Compound; Space group; Method; Remark; Mixing energy relative to AlP and GaP in the F-43m structure [meV atom⁻¹]
ordered Al0.25Ga0.75P; No. 215; revPBE; doubtful: it includes the strain energy of another functional's geometry; 2.207
AlGaP2; P-4m2; DFT (PBE); doubtful: it includes the strain energy of another functional's geometry; 2.269